Compound, Space group, Case, Method, Remark, Result
β-trisilicon tetranitride, -, "Pt_{Si}, charge -3, spin 1/2, about C1 symmetry", DD-PBE0 on HSE06 geometries, -, net spin on all the N atoms 0.33 electrons; net spin on all the Pt atoms 0.60 electrons; net spin on all the Si atoms 0.07 electrons
bixbyite yttrium sesquioxide, -, "N_{O}, charge +3, spin 1, about C1 symmetry", HSE06, this charge is never the stable one, net spin on all the N atoms 1.30 electrons; net spin on all the O atoms 0.64 electrons; net spin on all the Y atoms 0.06 electrons
sinoite (disilicon dinitride oxide), -, "Va_{N}-Va_{Si} complex, charge +1, spin 1, about C1 symmetry", HSE06, -, net spin on all the N atoms 1.78 electrons; net spin on all the O atoms 0.15 electrons; net spin on all the Si atoms 0.06 electrons
diamond cubic elemental silicon, -, "Sn_{Si}-N_{i} complex, charge 0, spin 1/2, about Cs symmetry", r2SCAN on HSE06 geometries, sensitive to the k-mesh, net spin on all the N atoms 0.01 electrons; net spin on all the Si atoms 0.96 electrons; net spin on all the Sn atoms 0.03 electrons
wurtzite zinc monoxide, "P6_3mc, no. 186", "N_{O}, charge 0, spin 1/2, about Cs symmetry", PBEsol on HSE06 geometries, its structure isn't quite that of the measured centre, net spin on all the N atoms 0.47 electrons; net spin on all the O atoms 0.32 electrons; net spin on all the Zn atoms 0.20 electrons
alpha-quartz silicon(IV) oxide, -, "N_{O}-Sn_{Si} complex, charge 0, spin 1/2, about C1 symmetry", DD-PBE0 on HSE06 geometries, -, net spin on all the N atoms 0.93 electrons; net spin on all the O atoms 0.06 electrons; net spin on all the Si atoms 0.01 electrons; net spin on all the Sn atoms 0.00 electrons